DFT results

Mg8Rh2Zn (No. 12) by r2SCAN meta-GGA => density of states at the Fermi energy 0.28 per eV per atom